Formula & System & Method & Remark & Result \\
\hline
β-Si3N4(0001) with surface densities of 6.0 nm⁻² for NH2 and 6.0 nm⁻² for NH & band of the antisymmetric Si-C stretch of CH3 bonded to Si (mixed with the rock of CH3 bonded to Si; 2 modes per cell) at the reacting site after the step N-H* + SiMe3Cl → N-SiMe3* + HCl, simulation cell of 1.5 nm² & DFT (PBEsol) & such values missed their lab check in r2SCAN+rVV10; the product may have lower forms; less sure, as it couples to atoms that were held & ω_harm (intensity-weighted mean) 677 1/cm \\
amorphous 1:3:6 indium-gallium-zinc oxide & O atom (neighbours Zn at 1.91 Å (which has 4 O), In at 2.09 Å (5 O), In at 2.10 Å (5 O); 1.72 Å from the defect) at an O vacancy (charge +2; the missing O was bonded to 3 In and 1 Zn; nearest metals Zn at 2.4 Å, In at 2.4 Å, In at 2.5 Å, In at 2.7 Å and In at 2.9 Å), broadened by 1 eV, energy scale aligned to the experimental peak of ZnO & r2SCAN with half a core hole & such values missed their lab check; a learned potential made the glass; includes a lasting rearrangement of the glass & oxygen K-edge XAS onset (0.25 Mb cross-section threshold) 531.11 eV; centroid energy of the O K-edge absorption spectrum between 528 and 548 eV 538.59 eV; E_peak (O K-edge XAS, peak 1 of 3) 533.6 eV; photon energy of O K-edge absorption peak 2 of 3 538.6 eV; O K-edge absorption peak energy (3rd of 3 peaks) 540.9 eV \\